With r2SCAN, we obtain for Ni3In2Se in R-3m an incompressibility of 45 GPa. Calculations on the (111) surface of HfZr2 in Cmcm with r2SCAN yield a workfunction of 3.36 eV. With r2SCAN, we obtain for a (110)-oriented SmPt3Ge surface in P4mm a workfunction of 4.14 eV. Calculations on SrNbO3 in Cmcm with r2SCAN yield an incompressibility of 179 GPa. With r2SCAN, we obtain for Sr3CaHfO6 in R-3c an average volume per atom of 15.2 Å³ per atom. Calculations on Ni2Hf7O12 in I-4m2 with r2SCAN yield a ΔHf of -3.21 eV per atom. With r²SCAN+rVV10, we obtain for a (310)-oriented CdBe4Te5 surface in Cmc2_1 a surface energy σ of 0.48 J/m2. With r2SCAN, we obtain for In2Mo3O12 (indium(III) molybdate) in C2/c a density of 5.40 g/cm3, an energy relative to the most stable decomposition products of 53 meV per atom and a cohesive energy of 5.27 eV per atom. Calculations on InGaAs2 in Pna2_1 with G₀W₀@r²SCAN (with r²SCAN's spin-orbit coupling added) yield a computed direct QP gap (G₀W₀+SOC) of 0.66 eV and a computed offset of the smallest direct gap above the band gap in G0W0 with SOC of 0.00 eV. Calculations on Cs2KLi2SiSe2 in P-42m with HSE06 yield a computed smallest direct gap of 2.13 eV and a computed Eg^SOC of 2.08 eV. With r2SCAN, we obtain for LiYO2 in R-3m a ΔHf of -3.06 eV per atom. With r2SCAN, we obtain for Rb2Zn3Sn2S8 in Cccm a density of 3.14 g/cm3, an energy relative to the most stable decomposition products of 117 meV per atom and a cohesive energy of 3.23 eV per atom. With r2SCAN, we obtain for Y7V8O24 in P1 a magnetic moment of 0.00 μ_B/atom. With r2SCAN, we obtain for Ca6Ni16Ge7 in Fm-3m (remark: the magnetic order is undecided) a magnetic moment of 0.07 μ_B/atom. With r2SCAN, we obtain for the (103) surface of LaCuOI2 in P21/m a surface energy σ of 0.36 J/m2. Calculations on the (001) surface of Cs3Ir4P4 in I4/mmm with r²SCAN+rVV10 yield a surface energy σ of 0.17 J/m2. Calculations on Na6WN4 in P6_3mc with r2SCAN yield a computed energy band gap of 2.11 eV. Calculations on ZrRuPo in F-43m with HSE06 yield a computed energy band gap of 0.49 eV. Calculations on SnMoO4F2 in P-1 with r²SCAN+rVV10 yield an average volume per atom of 13.9 Å³ per atom. Calculations on MgBeSe2 in I-42d with HSE06 yield an average volume per atom of 21.3 Å³ per atom. With r²SCAN+U, we obtain for a (11-20)-oriented CuBe3CoO5 surface in P6_3mc (no spin) an ionization potential of 5.42 eV. Calculations on KNaBaCu4O8 in Amm2 with r²SCAN+U yield a shear modulus of 18 GPa and an elastic modulus (E) of 50 GPa. Calculations on Rb2SeS4 in C2 with r²SCAN+rVV10 yield an average volume per atom of 33.1 Å³ per atom. Calculations on MnGa2O4 (manganese gallium oxide) in R-3 with r²SCAN+U yield a ΔHf of -2.12 eV per atom. Calculations on Al7RuNbSi15O42(O2)3 in P1 with r²SCAN+rVV10 yield a magnetic moment of 0.06 μ_B/atom. With r2SCAN, we obtain for a (100)-oriented Zr3Ni4Sn3 surface in I-4m2 (no spin) a surface energy σ of 1.78 J/m2. With r2SCAN, we obtain for a (112)-oriented Y2Ru2Sn surface in Immm (remark: on (112), next to Ru) an activation barrier Ea for dissociative adsorption of CH4(g) calculated with the r2SCAN functional of 0.52 eV, a dissociation barrier of adsorbed CH4 (r2SCAN) of 0.74 eV and a CH4 dissociation TS energy (r2SCAN) of 0.52 eV. With r²SCAN, with faces that a learned potential relaxed and DFT didn't, we obtain for LiV3O4 in Pm-3m (face: (3 1 0)) an E_form of a 5 nm particle from MLFF-relaxed slabs not re-relaxed in DFT of -2.298 eV per atom. With r²SCAN+rVV10, we obtain for EuBi17Sb6Se35Br in Pm a density of 6.84 g/cm3, an energy relative to the most stable decomposition products of 33 meV per atom and a cohesive energy of 3.09 eV per atom. With HSEsol, we obtain for Ba2LuMgH3O3 in R3m a computed smallest direct gap of 4.03 eV, a density of 5.95 g/cm3 and an energy relative to the most stable decomposition products of 101 meV per atom. Calculations on the (01-15) surface of Al2Ti4N3 in P-3m1 with r2SCAN yield a workfunction of 3.56 eV. With r2SCAN, we obtain for a (11-20)-oriented La13Ir3O24 surface in R-3 a surface energy σ of 1.05 J/m2.